Relaxed structures from a DFT study of Si on Al's site next to Zr on Al's site in AlN (P63mc)

They can include metastable forms and reference structures, such as a clean host or a free molecule. Learned potentials proposed many of the starting structures, and made any amorphous part.

A periodic cell (Al148N150SiZr, charge +2), relaxed in DD-r2SCAN (23.6% exact exchange):
300
Lattice="15.468 0 0 -7.734 13.3956 0 0 0 14.8518" pbc="T T T"
Al -0.023 1.788 0.001
Al 3.006 1.772 0.01
Al 9.362 1.793 0.007
Al 12.392 1.786 0
Al 4.608 4.536 0.007
Al 7.778 4.539 0.004
Al 10.839 4.471 -0.001
Al -3.09 7.133 -0.001
Al 3.083 7.161 0.002
Al 9.294 7.164 0
Al -4.635 9.791 0.011
Al -1.563 9.8 0.007
Al 1.551 9.809 0.004
Al 7.731 9.823 0.001
Si -3.139 12.442 0.008
Al -6.206 12.507 0.006
Al 0.031 12.458 0.013
N -3.101 12.498 1.777
N 0 1.785 1.89
N 3.094 1.778 1.885
N 6.186 1.784 1.948
N 9.281 1.785 1.889
N 12.375 1.786 1.89
N -1.545 4.465 1.887
N 1.552 4.461 1.885
N 4.642 4.466 1.889
N 7.734 4.468 1.888
N 10.826 4.464 1.888
N -3.093 7.144 1.888
N -0.001 7.145 1.886
N 3.091 7.146 1.891
N 6.187 7.144 1.889
N 9.284 7.147 1.889
N -4.638 9.821 1.89
N -1.551 9.827 1.886
N 1.543 9.823 1.891
N 4.638 9.823 1.889
N 7.735 9.823 1.889
N -6.184 12.502 1.886
N -0.008 12.504 1.886
N 3.088 12.503 1.887
N 6.188 12.502 1.886
Al 1.531 0.891 2.488
Al 4.61 0.889 2.505
Al 7.768 0.88 2.518
Al 10.838 0.89 2.484
Al 13.919 0.891 2.479
Al -0.002 3.573 2.477
Al 3.09 3.577 2.484
Al 6.189 3.614 2.517
Al 9.286 3.576 2.485
Al 12.377 3.573 2.477
Al -1.546 6.249 2.476
Al 1.545 6.251 2.475
Al 4.638 6.263 2.484
Al 7.736 6.263 2.483
Al 10.829 6.251 2.478
Al -3.094 8.92 2.483
Al 0.002 8.925 2.479
Al 3.094 8.931 2.48
Al 6.185 8.933 2.477
Al 9.275 8.927 2.482
Al -4.665 11.591 2.478
Al -1.537 11.595 2.477
Al 1.555 11.601 2.484
Al 4.64 11.608 2.475
Al 7.726 11.606 2.478
N 1.548 0.892 4.369
N 4.637 0.878 4.367
N 7.736 0.89 4.384
N 10.825 0.893 4.37
N 13.921 0.892 4.366
N 0.001 3.571 4.364
N 3.098 3.566 4.37
N 6.186 3.573 4.385
N 9.277 3.57 4.372
N 12.374 3.572 4.365
N 1.546 6.25 4.364
N 4.64 6.249 4.37
N 7.734 6.25 4.369
N -1.547 6.251 4.364
N 10.827 6.251 4.365
N -3.094 8.93 4.365
N -0.004 8.933 4.364
N 3.091 8.931 4.367
N 6.187 8.931 4.365
N 9.282 8.933 4.367
N -4.63 11.615 4.353
N -1.559 11.618 4.354
N 1.54 11.611 4.368
N 4.638 11.61 4.363
N 7.736 11.61 4.364
Al -0.004 1.788 4.954
Al 3.087 1.785 4.966
Al 6.187 1.785 4.966
Al 9.287 1.788 4.97
Al 12.376 1.787 4.952
Al -1.547 4.465 4.951
Al 1.544 4.466 4.953
Al 4.636 4.47 4.969
Al 7.738 4.47 4.969
Al 10.83 4.466 4.953
Al -3.093 7.141 4.953
Al -0.001 7.143 4.951
Al 3.09 7.145 4.952
Al 6.186 7.147 4.954
Al 9.283 7.145 4.954
Al -4.64 9.82 4.952
Al -1.549 9.82 4.952
Al 1.546 9.821 4.954
Al 4.639 9.824 4.951
Al 7.732 9.823 4.953
Al -6.19 12.502 4.953
Al -3.097 12.497 4.98
Al -0.001 12.499 4.967
Al 3.094 12.501 4.955
Al 6.186 12.502 4.952
N 0.001 1.785 6.842
N 12.374 1.786 6.841
N -1.547 4.465 6.84
N 1.547 4.464 6.841
N 10.828 4.465 6.841
N -3.093 7.145 6.842
N -0.001 7.145 6.841
N 3.091 7.144 6.841
N 6.186 7.145 6.842
N 9.281 7.145 6.842
N -4.64 9.825 6.839
N -1.548 9.825 6.839
N 1.544 9.824 6.842
N 4.639 9.824 6.84
N 7.734 9.824 6.841
N -6.187 12.5 6.84
N 3.092 12.501 6.842
N 6.187 12.501 6.841
N 3.096 1.782 6.853
N 6.184 1.784 6.857
N 9.276 1.784 6.858
N 4.641 4.463 6.857
N 7.731 4.464 6.856
N -3.095 12.504 6.862
N -0.005 12.503 6.854
Al 1.541 0.89 7.427
Al 4.64 0.896 7.445
Al 7.731 0.893 7.443
Al 10.832 0.89 7.427
Al 13.92 0.892 7.424
Al -0.002 3.573 7.425
Al 3.088 3.575 7.429
Al 6.186 3.572 7.442
Al 9.285 3.575 7.429
Al 12.376 3.572 7.424
Al -1.547 6.25 7.425
Al 1.545 6.252 7.425
Al 4.639 6.258 7.425
Al 7.733 6.257 7.426
Al 10.828 6.251 7.425
Al -3.094 8.928 7.426
Al -0.001 8.928 7.425
Al 3.093 8.931 7.423
Al 6.185 8.932 7.424
Al 9.279 8.93 7.424
Al -4.649 11.604 7.43
Al -1.545 11.602 7.433
Al 1.55 11.606 7.427
Al 4.64 11.608 7.425
Al 7.731 11.608 7.426
N 1.543 0.888 9.32
N 10.83 0.89 9.316
N 13.92 0.891 9.314
N -0.001 3.572 9.316
N 3.088 3.572 9.319
N 6.186 3.566 9.349
N 9.285 3.575 9.317
N 12.375 3.572 9.315
N -1.547 6.251 9.316
N 1.545 6.251 9.317
N 4.639 6.257 9.315
N 7.734 6.257 9.315
N 10.828 6.252 9.316
N -3.094 8.931 9.32
N -0.003 8.93 9.319
N 3.092 8.932 9.313
N 6.186 8.932 9.315
N 9.28 8.932 9.316
N -4.648 11.605 9.318
N -1.547 11.602 9.321
N 1.547 11.608 9.319
N 4.64 11.609 9.317
N 7.733 11.61 9.318
N 4.642 0.896 9.35
N 7.726 0.894 9.353
Al -0.007 1.787 9.894
Al 3.076 1.792 9.892
Al 6.184 1.788 9.929
Al 9.296 1.793 9.889
Al 12.378 1.787 9.895
Al -1.547 4.465 9.897
Al 1.54 4.469 9.899
Al 4.627 4.478 9.888
Al 7.747 4.477 9.888
Al 10.834 4.468 9.898
Al -3.093 7.141 9.897
Al -0.001 7.142 9.898
Al 3.09 7.148 9.895
Al 6.186 7.149 9.896
Al 9.283 7.147 9.895
Al -4.644 9.817 9.897
Al -1.547 9.815 9.901
Al 1.548 9.819 9.895
Al 4.639 9.823 9.897
Al 7.731 9.822 9.896
Al -6.194 12.499 9.899
Al -3.099 12.486 9.873
Al 0.002 12.487 9.893
Al 3.096 12.501 9.898
Al 6.185 12.502 9.897
N -0.006 1.787 11.786
N 3.076 1.786 11.792
N 9.298 1.793 11.781
N 12.379 1.788 11.786
N -1.546 4.466 11.79
N 1.546 4.465 11.796
N 4.624 4.481 11.78
N 7.751 4.481 11.779
N 10.832 4.467 11.792
N -3.092 7.144 11.79
N -0.002 7.146 11.793
N 3.087 7.149 11.786
N 6.187 7.147 11.79
N 9.287 7.151 11.788
N -4.64 9.822 11.798
N -1.55 9.826 11.805
N 1.544 9.819 11.787
N 4.638 9.824 11.789
N 7.734 9.823 11.789
N -6.182 12.497 11.803
N -3.102 12.479 11.764
N -0.008 12.481 11.796
N 3.09 12.501 11.793
N 6.188 12.501 11.791
N 6.175 1.783 11.909
Al 4.58 0.845 12.3
Al 7.79 0.866 12.316
Al 6.187 3.646 12.314
Al -4.642 11.597 12.348
Al -1.563 11.605 12.346
Al 1.522 0.891 12.366
Al 10.846 0.891 12.368
Al 13.919 0.892 12.37
Al -0.004 3.572 12.371
Al 3.088 3.577 12.364
Al 9.291 3.58 12.366
Al 12.379 3.572 12.372
Al -1.546 6.249 12.371
Al 1.545 6.254 12.371
Al 4.632 6.272 12.367
Al 7.741 6.272 12.367
Al 10.83 6.253 12.371
Al -3.096 8.92 12.371
Al 0.002 8.927 12.371
Al 3.093 8.931 12.37
Al 6.185 8.935 12.371
Al 9.277 8.931 12.369
Al 1.556 11.593 12.368
Al 4.642 11.607 12.371
Al 7.728 11.604 12.371
N 4.491 0.695 14.246
N 7.866 0.823 14.223
N 6.192 3.735 14.216
N 1.511 0.881 14.26
N 10.859 0.886 14.261
N 13.922 0.888 14.262
N 3.118 3.546 14.267
N 0.004 3.569 14.265
N 9.276 3.571 14.266
N 12.377 3.571 14.266
N -1.545 6.251 14.264
N 1.548 6.251 14.266
N 4.628 6.286 14.261
N 7.748 6.292 14.26
N 10.828 6.254 14.265
N -3.095 8.927 14.265
N -0.012 8.946 14.267
N 3.09 8.935 14.263
N 6.188 8.94 14.264
N 9.288 8.949 14.263
N -4.572 11.622 14.296
N 1.543 11.587 14.263
N 4.642 11.607 14.264
N 7.746 11.606 14.264
N -1.651 11.669 14.297
Zr 6.183 1.793 14.747
Al -1.544 4.466 14.85
Al 1.543 4.466 14.849
Al -0.003 7.143 14.849
Al 6.187 7.163 14.85
Al 3.101 12.496 14.848
Al 6.187 12.5 14.848
Al 4.639 9.824 14.85

A periodic cell (Al148N150SiZr, charge +1, net moment 1 μB), relaxed in DD-r2SCAN (23.6% exact exchange):
300
Lattice="15.468 0 0 -7.734 13.3956 0 0 0 14.8518" pbc="T T T"
Al 0.026 1.783 0.008
Al 3.104 1.798 0.001
Al 6.185 1.792 -0.001
Al 9.264 1.838 0.004
Al 12.39 1.83 0.013
Al -1.536 4.474 0.007
Al 1.551 4.465 -0.001
Al 4.639 4.47 -0.001
Al 7.727 4.478 0.002
Al -3.095 7.141 -0.001
Al -0.013 7.121 0.006
Al 6.196 7.127 0.004
Al 3.096 7.15 0
Al -4.641 9.822 0.002
Al 1.487 9.756 0.011
Al 4.701 9.783 0.013
Al 7.737 9.812 0.005
Al -6.158 12.526 0.015
Al -3.122 12.506 0.004
Al -0.098 12.501 0.014
Si 6.27 12.489 0.016
N 6.205 12.502 1.786
N 0.002 1.782 1.888
N 3.095 1.79 1.89
N 6.188 1.787 1.889
N 9.279 1.789 1.89
N 12.378 1.778 1.889
N -1.545 4.461 1.895
N 1.547 4.465 1.888
N 4.64 4.468 1.889
N 7.733 4.467 1.893
N 10.83 4.46 1.887
N -3.094 7.141 1.89
N -0.003 7.138 1.895
N 3.094 7.149 1.889
N 6.19 7.143 1.893
N 9.281 7.145 1.888
N -4.642 9.825 1.892
N -1.551 9.821 1.891
N 1.536 9.815 1.895
N 4.651 9.819 1.89
N 7.734 9.827 1.888
N -6.184 12.508 1.895
N -3.102 12.505 1.894
N -0.016 12.5 1.898
N 3.086 12.486 1.972
Al 1.556 0.899 2.484
Al 4.641 0.895 2.478
Al 7.732 0.893 2.481
Al 10.816 0.887 2.485
Al 13.925 0.906 2.473
Al 0.003 3.576 2.479
Al 3.096 3.576 2.477
Al 6.187 3.574 2.476
Al 9.28 3.575 2.48
Al 12.374 3.574 2.481
Al -1.55 6.249 2.481
Al 7.736 6.25 2.48
Al 10.828 6.249 2.473
Al 1.547 6.251 2.476
Al 4.64 6.252 2.477
Al -3.096 8.926 2.477
Al -0.011 8.922 2.485
Al 3.09 8.932 2.48
Al 6.194 8.922 2.487
Al 9.286 8.926 2.477
Al -4.637 11.607 2.485
Al -1.559 11.605 2.486
Al 1.528 11.601 2.502
Al 4.629 11.595 2.476
Al 7.757 11.6 2.478
N 1.548 0.894 4.368
N 4.639 0.894 4.367
N 7.735 0.892 4.372
N 10.828 0.899 4.376
N 13.922 0.88 4.355
N 0.001 3.569 4.366
N 3.094 3.573 4.366
N 6.186 3.573 4.365
N 9.281 3.572 4.369
N 12.376 3.568 4.368
N -1.548 6.249 4.369
N 10.827 6.25 4.364
N 1.548 6.251 4.366
N 4.64 6.253 4.366
N 7.734 6.252 4.368
N -3.097 8.928 4.366
N -0.003 8.928 4.373
N 3.095 8.936 4.37
N 6.189 8.93 4.37
N 9.279 8.932 4.365
N -4.644 11.609 4.37
N -1.552 11.608 4.374
N 1.538 11.603 4.386
N 4.662 11.61 4.362
N 7.728 11.615 4.356
Al 3.095 12.502 4.941
Al 0.002 1.785 4.95
Al 3.096 1.789 4.954
Al 6.186 1.788 4.951
Al 9.281 1.787 4.959
Al 12.373 1.784 4.955
Al -1.546 4.464 4.952
Al 1.548 4.466 4.952
Al 4.641 4.466 4.951
Al 7.733 4.465 4.951
Al 10.827 4.465 4.951
Al -3.095 7.142 4.952
Al -0.001 7.141 4.953
Al 3.094 7.145 4.951
Al 6.188 7.142 4.954
Al 9.281 7.143 4.952
Al -4.641 9.821 4.954
Al -1.551 9.821 4.955
Al 1.543 9.82 4.963
Al 4.644 9.824 4.957
Al 7.735 9.822 4.953
Al -6.186 12.505 4.953
Al -3.097 12.504 4.955
Al -0.005 12.502 4.962
Al 6.19 12.5 4.972
N 0 1.785 6.838
N 3.092 1.787 6.843
N 6.185 1.788 6.839
N 12.376 1.783 6.847
N -1.545 4.463 6.841
N 1.547 4.465 6.842
N 4.64 4.467 6.841
N 7.733 4.466 6.84
N 10.829 4.466 6.84
N -3.095 7.143 6.841
N 0 7.142 6.842
N 3.094 7.145 6.841
N 6.187 7.146 6.844
N 9.281 7.145 6.842
N -4.642 9.823 6.843
N -1.55 9.822 6.842
N 4.642 9.828 6.849
N 7.735 9.825 6.84
N -6.189 12.503 6.841
N -3.097 12.504 6.843
N 3.096 12.501 6.842
N 9.284 1.785 6.851
N 1.546 9.824 6.855
N 0 12.501 6.853
N 6.187 12.501 6.856
Al 1.548 0.894 7.426
Al 4.64 0.895 7.425
Al 7.73 0.896 7.422
Al 10.828 0.888 7.433
Al 13.925 0.897 7.426
Al 0.001 3.573 7.425
Al 3.094 3.574 7.426
Al 6.186 3.574 7.424
Al 9.281 3.576 7.422
Al 12.374 3.575 7.422
Al -1.548 6.251 7.423
Al 1.547 6.251 7.426
Al 4.64 6.252 7.426
Al 7.734 6.252 7.424
Al 10.827 6.251 7.426
Al -3.096 8.928 7.426
Al -0.005 8.927 7.424
Al 3.094 8.927 7.426
Al 6.19 8.93 7.427
Al 9.281 8.929 7.427
Al -4.641 11.609 7.425
Al -1.552 11.607 7.424
Al 1.55 11.612 7.435
Al 4.634 11.611 7.438
Al 7.739 11.607 7.428
N 1.547 0.894 9.32
N 4.639 0.895 9.316
N 7.727 0.897 9.309
N 10.83 0.887 9.342
N 13.929 0.897 9.313
N 0.002 3.571 9.318
N 3.094 3.574 9.318
N 6.186 3.574 9.315
N 9.281 3.578 9.311
N 12.375 3.576 9.312
N -1.549 6.251 9.313
N 1.548 6.252 9.317
N 4.64 6.253 9.318
N 7.735 6.254 9.314
N 10.827 6.252 9.317
N -3.097 8.929 9.317
N -0.007 8.927 9.312
N 3.096 8.927 9.315
N 6.191 8.933 9.319
N 9.279 8.931 9.32
N -4.643 11.609 9.316
N -1.554 11.606 9.312
N 1.553 11.614 9.343
N 4.633 11.614 9.342
N 7.74 11.607 9.316
Al 0.005 1.789 9.902
Al 3.096 1.789 9.899
Al 6.183 1.79 9.899
Al 9.268 1.795 9.884
Al 12.387 1.795 9.887
Al -1.545 4.468 9.895
Al 1.548 4.467 9.9
Al 4.641 4.467 9.9
Al 7.732 4.468 9.896
Al 10.827 4.467 9.898
Al -3.094 7.143 9.899
Al -0.002 7.141 9.896
Al 3.093 7.143 9.903
Al 6.188 7.142 9.897
Al 9.281 7.144 9.9
Al -4.64 9.823 9.899
Al -1.551 9.822 9.898
Al 1.542 9.809 9.885
Al 4.641 9.814 9.896
Al 7.737 9.824 9.903
Al -6.183 12.504 9.899
Al -3.097 12.504 9.896
Al -0.016 12.509 9.884
Al 3.092 12.504 9.941
Al 6.197 12.507 9.876
N 0.001 1.784 11.804
N 3.094 1.79 11.791
N 6.183 1.79 11.792
N 9.259 1.803 11.767
N 12.405 1.797 11.778
N -1.54 4.467 11.786
N 1.547 4.465 11.794
N 4.64 4.469 11.792
N 7.729 4.471 11.786
N 10.83 4.462 11.793
N -3.094 7.142 11.79
N -0.003 7.135 11.785
N 3.094 7.149 11.799
N 6.189 7.142 11.787
N 9.28 7.147 11.793
N -4.642 9.825 11.791
N -1.551 9.822 11.791
N 1.536 9.795 11.769
N 4.646 9.811 11.79
N 7.735 9.834 11.805
N -6.187 12.506 11.797
N -3.105 12.507 11.787
N -0.029 12.51 11.768
N 6.209 12.509 11.76
N 3.097 12.507 11.911
Al 10.823 0.975 12.328
Al 1.471 11.565 12.324
Al 4.707 11.58 12.345
Al 1.557 0.898 12.373
Al 4.639 0.895 12.373
Al 7.728 0.895 12.368
Al 13.93 0.88 12.35
Al 0.001 3.576 12.372
Al 3.096 3.576 12.373
Al 6.186 3.576 12.373
Al 9.272 3.586 12.372
Al 12.386 3.584 12.371
Al -1.548 6.249 12.373
Al 1.545 6.252 12.374
Al 4.641 6.253 12.374
Al 7.734 6.251 12.373
Al 10.828 6.252 12.374
Al -3.098 8.927 12.374
Al -0.015 8.913 12.371
Al 3.09 8.937 12.373
Al 6.196 8.917 12.373
Al 9.285 8.93 12.374
Al -4.641 11.608 12.372
Al -1.569 11.608 12.372
Al 7.74 11.62 12.356
N 10.843 1.107 14.19
N 1.306 11.483 14.205
N 4.959 11.564 14.244
N 13.935 0.777 14.299
N 1.557 0.898 14.268
N 4.639 0.895 14.267
N 7.74 0.889 14.266
N -0.003 3.557 14.268
N 3.094 3.577 14.265
N 6.185 3.577 14.267
N 9.266 3.607 14.262
N 12.406 3.589 14.264
N -1.551 6.243 14.265
N 1.548 6.254 14.268
N 4.64 6.258 14.267
N 7.736 6.254 14.264
N 10.827 6.253 14.265
N -3.106 8.924 14.265
N -0.037 8.884 14.262
N 6.217 8.902 14.263
N 9.277 8.943 14.267
N 3.103 8.97 14.274
N -4.661 11.607 14.265
N -1.611 11.602 14.263
N 7.714 11.669 14.3
Zr 3.035 12.46 14.621
Al 10.831 4.468 14.846
Al 9.281 7.145 14.849
Al -1.564 9.815 14.85

A periodic cell (Al148N150SiZr, net moment 2 μB), relaxed in DD-r2SCAN (23.6% exact exchange):
300
Lattice="15.468 0 0 -7.734 13.3956 0 0 0 14.8518" pbc="T T T"
Al 0.019 1.775 0.009
Al 3.101 1.797 0.003
Al 9.249 1.848 0.007
Al 12.376 1.827 0.01
Al -1.536 4.474 0.008
Al 1.547 4.461 0
Al 4.637 4.467 0.001
Al 7.722 4.48 0.005
Al -3.092 7.141 -0.001
Al -0.01 7.122 0.006
Al 3.094 7.147 0.002
Al 6.198 7.117 0.007
Al -4.637 9.823 0.002
Al 1.492 9.777 0.005
Al 4.712 9.762 0.022
Al 7.735 9.811 0.004
Al -6.148 12.525 0.019
Al -3.118 12.507 0.005
Al -0.079 12.492 0.009
Si 6.285 12.467 0.028
N 6.225 12.502 1.8
N 0.005 1.783 1.891
N 3.095 1.789 1.893
N 6.185 1.788 1.891
N 9.275 1.794 1.895
N 12.385 1.787 1.89
N -1.542 4.464 1.898
N 1.547 4.462 1.891
N 4.639 4.466 1.892
N 7.731 4.468 1.896
N 10.83 4.462 1.888
N -3.092 7.142 1.891
N -0.001 7.137 1.897
N 3.094 7.142 1.893
N 6.191 7.137 1.898
N 9.282 7.144 1.89
N -4.639 9.825 1.894
N -1.549 9.822 1.89
N 1.541 9.812 1.894
N 4.655 9.807 1.902
N 7.738 9.824 1.891
N -6.176 12.508 1.901
N -3.1 12.505 1.897
N -0.015 12.505 1.898
N 3.107 12.495 1.958
Al 1.556 0.898 2.486
Al 4.642 0.895 2.479
Al 7.734 0.893 2.476
Al 10.823 0.878 2.465
Al 13.925 0.903 2.47
Al 0.003 3.575 2.48
Al 3.095 3.575 2.479
Al 6.186 3.573 2.477
Al 9.28 3.574 2.479
Al 12.375 3.574 2.479
Al -1.547 6.25 2.482
Al 7.737 6.249 2.482
Al 10.829 6.249 2.473
Al 1.548 6.25 2.477
Al 4.64 6.25 2.479
Al -3.091 8.928 2.475
Al -0.004 8.927 2.479
Al 3.091 8.931 2.476
Al 6.196 8.919 2.489
Al 9.288 8.926 2.477
Al -4.632 11.606 2.487
Al -1.551 11.607 2.48
Al 1.553 11.614 2.46
Al 4.631 11.602 2.456
Al 7.763 11.598 2.481
N 1.549 0.894 4.371
N 4.639 0.894 4.368
N 7.733 0.894 4.369
N 10.829 0.903 4.365
N 13.924 0.881 4.353
N 0.001 3.569 4.368
N 3.093 3.572 4.369
N 6.186 3.573 4.367
N 9.281 3.576 4.369
N 12.377 3.571 4.367
N -1.548 6.249 4.37
N 1.548 6.249 4.367
N 4.641 6.251 4.369
N 7.736 6.252 4.371
N 10.828 6.251 4.364
N -3.095 8.928 4.366
N -0.003 8.926 4.369
N 3.096 8.932 4.368
N 6.195 8.926 4.373
N 9.282 8.931 4.367
N -4.642 11.608 4.373
N -1.552 11.608 4.37
N 1.54 11.604 4.366
N 4.667 11.607 4.353
N 7.734 11.612 4.36
Al 6.188 1.787 4.95
Al 9.283 1.786 4.948
Al 12.372 1.783 4.947
Al 10.828 4.465 4.95
Al 1.545 9.825 4.948
Al 4.646 9.824 4.948
Al 0.001 12.5 4.947
Al 3.097 12.501 4.917
Al 0.001 1.784 4.951
Al 3.096 1.788 4.956
Al -1.546 4.464 4.952
Al 1.547 4.465 4.955
Al 4.64 4.466 4.954
Al 7.733 4.465 4.951
Al -3.094 7.143 4.952
Al 0.001 7.142 4.952
Al 3.094 7.145 4.951
Al 6.188 7.141 4.956
Al 9.283 7.143 4.953
Al -4.639 9.821 4.955
Al -1.548 9.822 4.951
Al 7.737 9.821 4.954
Al -6.184 12.504 4.955
Al -3.093 12.504 4.954
Al 6.19 12.498 4.964
N 0 1.785 6.839
N 3.091 1.787 6.846
N 6.183 1.789 6.838
N 9.282 1.787 6.84
N 12.377 1.785 6.839
N -1.545 4.464 6.842
N 1.546 4.464 6.845
N 4.639 4.466 6.844
N 7.732 4.467 6.841
N 10.829 4.467 6.838
N -3.095 7.144 6.842
N 0 7.141 6.841
N 3.093 7.143 6.84
N 6.186 7.145 6.845
N 9.281 7.146 6.843
N -4.642 9.823 6.845
N -1.55 9.822 6.838
N 1.546 9.822 6.841
N 4.642 9.826 6.839
N 7.736 9.825 6.842
N -6.189 12.503 6.843
N -3.097 12.504 6.842
N -0.002 12.502 6.839
N 3.096 12.502 6.823
N 6.188 12.501 6.849
Al 1.545 0.894 7.43
Al 4.64 0.894 7.427
Al 7.731 0.894 7.416
Al 10.827 0.887 7.42
Al 13.922 0.894 7.425
Al 0 3.571 7.428
Al 3.093 3.574 7.429
Al 6.186 3.573 7.426
Al 9.281 3.574 7.42
Al 12.374 3.573 7.421
Al -1.547 6.251 7.424
Al 1.548 6.252 7.428
Al 4.638 6.253 7.428
Al 7.734 6.252 7.426
Al 10.828 6.251 7.428
Al -3.094 8.929 7.427
Al -0.002 8.929 7.42
Al 3.095 8.93 7.42
Al 6.187 8.933 7.427
Al 9.281 8.93 7.43
Al -4.641 11.609 7.427
Al -1.548 11.608 7.42
Al 1.551 11.612 7.419
Al 4.631 11.612 7.428
Al 7.735 11.608 7.43
N 1.544 0.894 9.323
N 4.637 0.895 9.316
N 7.726 0.897 9.3
N 10.828 0.893 9.319
N 13.925 0.894 9.309
N 0 3.569 9.321
N 3.092 3.573 9.32
N 6.184 3.574 9.315
N 9.279 3.58 9.307
N 12.374 3.576 9.31
N -1.548 6.251 9.313
N 1.548 6.252 9.319
N 4.638 6.253 9.319
N 7.733 6.255 9.315
N 10.827 6.252 9.318
N -3.096 8.93 9.317
N -0.007 8.927 9.306
N 3.097 8.928 9.307
N 6.189 8.934 9.318
N 9.278 8.932 9.322
N -4.645 11.61 9.318
N -1.555 11.607 9.307
N 1.547 11.612 9.317
N 4.628 11.615 9.323
N 7.735 11.608 9.317
Al -0.003 1.784 9.909
Al 3.093 1.788 9.902
Al 6.186 1.788 9.9
Al 9.27 1.793 9.882
Al 12.381 1.791 9.886
Al -1.547 4.467 9.898
Al 1.546 4.467 9.904
Al 4.64 4.468 9.902
Al 7.732 4.468 9.897
Al 10.826 4.465 9.9
Al -3.093 7.144 9.901
Al -0.002 7.144 9.898
Al 3.093 7.149 9.908
Al 6.186 7.146 9.899
Al 9.28 7.144 9.902
Al -4.64 9.824 9.902
Al -1.547 9.824 9.899
Al 1.544 9.815 9.883
Al 4.637 9.824 9.901
Al 7.733 9.825 9.907
Al -6.189 12.503 9.903
Al -3.096 12.503 9.898
Al -0.01 12.507 9.884
Al 3.083 12.507 9.934
Al 6.183 12.502 9.886
N -0.01 1.776 11.81
N 3.09 1.788 11.793
N 6.181 1.79 11.791
N 9.257 1.809 11.759
N 12.403 1.801 11.772
N -1.542 4.468 11.787
N 1.544 4.464 11.796
N 4.637 4.469 11.793
N 7.727 4.473 11.785
N 10.829 4.464 11.794
N -3.094 7.143 11.792
N -0.003 7.136 11.786
N 6.188 7.143 11.787
N 9.28 7.147 11.795
N 3.093 7.154 11.802
N -4.641 9.824 11.793
N -1.55 9.823 11.791
N 1.537 9.792 11.759
N 4.649 9.817 11.786
N 7.736 9.833 11.809
N -6.191 12.503 11.798
N -3.106 12.506 11.786
N -0.03 12.511 11.761
N 3.066 12.523 11.846
N 6.196 12.5 11.764
Al 10.826 0.967 12.339
Al 1.549 0.894 12.377
Al 4.639 0.894 12.374
Al 7.735 0.89 12.368
Al 13.907 0.864 12.363
Al -0.004 3.57 12.375
Al 3.093 3.575 12.375
Al 6.186 3.575 12.374
Al 9.271 3.581 12.375
Al 12.383 3.58 12.374
Al -1.546 6.25 12.375
Al 1.546 6.255 12.375
Al 4.639 6.256 12.376
Al 7.732 6.252 12.375
Al 10.828 6.251 12.376
Al -3.094 8.929 12.377
Al -0.007 8.919 12.374
Al 6.189 8.923 12.378
Al 9.284 8.931 12.378
Al 3.093 8.956 12.384
Al -4.642 11.609 12.374
Al -1.559 11.612 12.376
Al 1.483 11.565 12.351
Al 4.67 11.596 12.398
Al 7.728 11.62 12.365
N 10.813 1.174 14.188
N 1.27 11.466 14.195
N 13.93 0.764 14.31
N 1.556 0.898 14.271
N 4.634 0.896 14.268
N 7.729 0.893 14.266
N -0.005 3.552 14.271
N 3.092 3.574 14.267
N 6.181 3.577 14.268
N 9.255 3.621 14.264
N 12.41 3.595 14.266
N -1.549 6.243 14.267
N 1.547 6.247 14.27
N 4.64 6.251 14.27
N 7.738 6.252 14.266
N 10.83 6.254 14.267
N -3.102 8.924 14.267
N -0.034 8.877 14.264
N 6.229 8.876 14.267
N 9.282 8.941 14.27
N 3.106 8.954 14.285
N 5.047 11.483 14.273
N -4.655 11.607 14.267
N -1.616 11.605 14.265
N 7.744 11.667 14.306
Zr 3.112 12.479 14.502
Al 6.183 1.789 14.85
Al 10.829 4.465 14.844
Al 9.282 7.144 14.849
Al -1.554 9.819 14.846
